First-principles data

SG4 run on ZrBrCl, sheet finished: EA = 3.74 eV
MS-PBEl run on SrRu₂BGe₂ in P4/mmm, Ba on the Sr site (BaSr), on 1 of 4 sublattice sites finished: density of states N(E) averaged over approximately EF ± 0.4 eV = 0.389 states/eV per atom
DFT (PBEsol) run on Zr8Ti15VMo8 in I4mm finished: density of states N(E) averaged over approximately EF ± 0.4 eV = 1.411 states/eV per atom
r2SCAN meta-GGA run on Fe₃RhCo₂ (110) in P4/mmm, 6.0 Å thick film (remark: doubtful: it includes the strain energy of another functional's geometry) finished: specific surface energy = 2.44 J/m²
DFT (PBEsol) run on CoNi₂, (0001)-oriented film, t_film ≈ 12 Å, surface ∥ parent {111}_cubic finished: work function Φ = 5.01 eV
DFT-LDA run on FeRhCoGa in F4̄3m finished: magnetic moment = 1.15 μB per atom
r²SCAN+D3(BJ)-ATM run on Ta₁₂V in R3̄m, neutral vanadium vacancy defect (Va_V), supercell of 52 atoms finished: density of states N(E) averaged over approximately EF ± 0.4 eV = 0.862 states/eV per atom
r2SCAN meta-GGA run on ScCoSn₄ in Fmmm, neutral H interstitial defect (Hᵢ), supercell of 24 atoms finished: density of states N(E) averaged over approximately EF ± 0.4 eV = 0.462 states/eV per atom
r2SCAN meta-GGA run on HfGe₂Si₃N₈ in C2/m, neutral N vacancy defect (VN) (next to 2 Ge and 2 Si), supercell of 56 atoms finished: average outward relaxation of the first-neighbor shell around the defect = 0.296 angstrom, largest displacement of a host atom = 1.141 angstrom
GAM run on Sb₂AsS₂, neutral Sb vacancy defect (VSb) (3-fold site) in a sheet, supercell of 30 atoms (remark: doubtful) finished: work function Φ = 4.26 eV
PET-OMat-S (machine-learned potential) run on Zn₂Ge₂AsSb₃ in C2 finished: Debye characteristic temperature from elastic data = 239.0 K
HSEsol run on GaAl₃BAs₅ in R3m finished: calculated minimum direct band gap = 0.860 eV, hole conductivity effective mass (directional harmonic mean) = 0.209 m_0